Simulation summary

Al2C in P-3m1 / DFT-LDA / average volume per atom 12 Å³ per atom
tetragonal Li2TlGaTe4 in I-4, no. 82, ε_[001] = -1%, uniaxial / PBEsol+D3(BJ) / E_strained − E_unstrained 0.178 meV per atom / uniaxial stress (+ tensile, − compressive) -0.179 GPa
orthorhombic Si2CSn in Fmm2, no. 42, (010) in-plane biaxial strain of -3% / DFT (PBEsol) / wavenumber of the lowest-lying optical phonon at the Brillouin zone centre (negative if imaginary) 138.2 cm⁻¹
NaBaBi in P4/nmm / PET-OMat-S (machine-learned potential) / bulk elastic modulus 22 GPa
rhombohedral V2MoN3 in R32, no. 155 / DFT (PBEsol) / average volume per atom 9 Å³ per atom
monoclinic Ca2La4CoNi3 in Cm, no. 8 / vdW-DF-cx (remark: doubtful: it includes the strain energy of another functional's geometry) / E_form -0.1 eV/atom
cubic Ge3Sb4 in Fd-3m, no. 227 / DFT (PBEsol) / average volume per atom 28 Å³ per atom
tetragonal CsMgAgTe2 in I-4m2, no. 119 / SCAN (remark: doubtful: it includes the strain energy of another functional's geometry) / E_form -0.9 eV/atom
monoclinic AlNbO4 in C2/m / r2SCAN meta-GGA / average distance from the Al site to its 6 nearest neighbors 1.910 angstrom
tetragonal CdAl2Te4 in P4/nbm, no. 125 / optPBE-vdW / wavenumber of the lowest-lying optical phonon at the Brillouin zone centre (negative if imaginary) -52.50 cm⁻¹
monoclinic ordered Cd0.25Hg0.5Zn0.25S0.75Se0.25 in Pm, no. 6 / mBJ / hole effective mass (harmonic mean over directions) 0.452 mₑ
tetragonal WCo2Ni in P4/mmm, no. 123 / PET-OMat-S (machine-learned potential) / E_form 0.0 eV/atom
rhombohedral Y2GeS in R-3m, no. 166 / HISS / average volume per atom 24 Å³ per atom
tetragonal HfCu6Ga in P4/mmm, no. 123 / HSE06 hybrid DFT (remark: doubtful: it includes the strain energy of another functional's geometry) / E_form 0.0 eV/atom
cubic MgYAg2 in Fm-3m, no. 225 / r2SCAN meta-GGA / theoretical density 6.468 g/cm³ / average nearest-neighbour interatomic distance 3.016 angstrom / a-axis lattice constant 6.964 angstrom / average distance from the Y site to its 8 nearest neighbors 3.016 angstrom
monoclinic K2HgSiS2Se2 in C2, no. 5 / r2SCAN meta-GGA / theoretical density 4.216 g/cm³ / average nearest-neighbour interatomic distance 2.507 angstrom / a-axis lattice constant 13.49 angstrom / b 5.607 angstrom / unit cell dimension c 5.510 angstrom / β (conventional cell) 91.37 degrees